Calculations on Ra6Hf5TiO18 (C2/m) with r²SCAN yield a density ρ of 9.73 g/cm³, an E_compound − E_competing phases of 7 meV atom⁻¹ and an energy of cohesion of 6.73 eV per atom. Calculations on HgS (C2/c) with r²SCAN yield a density ρ of 7.45 g/cm³, an E_compound − E_competing phases of 24 meV atom⁻¹ and an energy of cohesion of 1.93 eV per atom. Experimentally, HgS (phase not stated) has a density of 8.1 g/cm³ (given as specific gravity) and a cohesive energy of 398.3 kJ/mol (enthalpy of atomisation at 298.15 K). Calculations on zinc rhodium oxide(111) (No. 227) with r²SCAN (remark: may be polar) yield a surface energy of 1.82 J/m². With r²SCAN+rVV10, we obtain for ScZrSb2 (No. 51) a bulk modulus B0 of 85 GPa. Calculations on CuGa6AsS5 (No. 157) with r²SCAN yield a heat of formation of -0.57 eV per atom. With r²SCAN+rVV10, we obtain for As2TeO8 (P41) a V/N of 11.9 Å³/atom. Calculations on yttrium niobate (No. 13) with r²SCAN yield an ε(0) of 16.6. With r²SCAN, we obtain for Tl2Pb3O4 (No. 15) a magnetization M of 0.00 μB per atom. Calculations on GeSb2Se4 (No. 160) with HSE yield a computed direct band gap of 0.32 eV. Calculations on MgCdInAsSe2 (No. 156) with r²SCAN yield a G of 20 GPa and an elastic modulus (E) of 54 GPa. With r²SCAN, we obtain for TiVC2 (No. 164) a density ρ of 5.37 g/cm³, an E_compound − E_competing phases of 39 meV atom⁻¹, an energy of cohesion of 6.90 eV per atom and an electronic density of states at the Fermi level N(EF) of 0.36 per eV per atom. With Boltzmann equation in PBEsol, we obtain for wurtzite zinc sulfide (No. 186) (temperature: 300) an average lattice thermal conductivity at room temperature from the Boltzmann transport equation (PBEsol) of 38.98 W m⁻¹ K⁻¹, a phonon thermal conductivity κph in the direction where it is lowest, from the Boltzmann equation with the PBEsol functional at room temperature of 37.82 W m⁻¹ K⁻¹, a lattice thermal conductivity anisotropy κ_max/κ_min at room temperature (PBEsol, BTE) of 1.09, a mean relative phonon linewidth at room temperature (BTE, PBEsol) of 1.64 % and an interband tunnelling share of κ_lat at room temperature (Boltzmann equation, PBEsol functional) of 0.18 %. When ZnS (zincblende, F-43m) is measured, the thermal conductivity is 26.4 W/(m K) (273 K, mineral). Calculations on NaTlAl2O4 (Pbca) (temperature: 300) with Boltzmann equation in PET-MAD, on a structure that the potential relaxed and DFT didn't yield a relative coherence contribution to the lattice thermal conductivity at room temperature (BTE, machine-learned potential) of 41.95 %, a four-phonon scattering fraction for heat-carrying phonons at room temperature (BTE, MLIP) of 9.9 %, a Λ50 at room temperature (phonon BTE, MLIP) of 3.8 nm, a κL along a at room temperature (MLIP, BTE) of 2.00 W m⁻¹ K⁻¹, a lattice thermal conductivity κb at room temperature from BTE calculations with an ML potential of 1.76 W m⁻¹ K⁻¹ and a phonon thermal conductivity along the c axis at room temperature from the BTE with an ML potential of 1.94 W m⁻¹ K⁻¹. Calculations on AgIn5(103) (No. 123) with r²SCAN yield an electron work function of 4.00 eV. With Boltzmann transport at a constant relaxation time (r²SCAN's bands fitted to HSE06's, with spin-orbit coupling), we obtain for Ca2NiO4 (No. 55) (temperature: 600, bands: hse06, doping: 21) an n-type Seebeck coefficient S (CRTA, n = 10²¹ cm⁻³, T = 600 K) of -182 μV/K, an inertial (conductivity) effective mass at 10²¹ electrons/cm³ and 600 K of 2.40 mₑ, an electron complexity factor at 600 K and n = 10²¹ cm⁻³ of 2.2, a doping-optimized n-type power factor at 600 K for a 10 fs scattering time of 38.8 μW/(cm K²), an n-type PF_max (best axis, 600 K, τ = 10 fs) of 82.3 μW/(cm K²) and an n-type PF_best/PF_worst at 600 K and the optimal doping for the best axis of 24.1. With r²SCAN, we obtain for FeNiAs6 (No. 12) a G of 89 GPa and an elastic modulus (E) of 213 GPa.